{"formula": "amorphous SiO₂ film surface with an areal OH density of 4.1/nm²", "case": "(dimethylamino)dimethyl(3,3,3-trifluoropropyl)silane adsorbed, in-plane cell area 1.45 nm², pressure of the gas 10 Pa", "xc": "transition-state theory on rev-vdW-DF2//r²SCAN+rVV10", "remark": "not checked against measurements; one patch of a glass that a learned potential made; the slab has a lower form", "log10(equilibrium coverage) of the molecularly adsorbed species at 250 °C, as a fraction of sites and with reactions neglected": -5.3}